Simulation summary

With GFN1-xTB (tight binding), we obtain for 2H-niobium disulfide in P63/mmc (uniaxially strained by +1% along [11-20]) (remark: doubtful: it relaxed to a cell whose proportions differ from the given one's by over 8%) a lowest optical phonon at the zone centre (negative if imaginary) of -59.17 cm⁻¹.
Calculations on MgHgZn2Se4 in P-4m2 (biaxially strained by -3% in the (001) plane) with r2SCAN (remark: without LO-TO splitting) yield a highest zone-center phonon of 337 cm-1.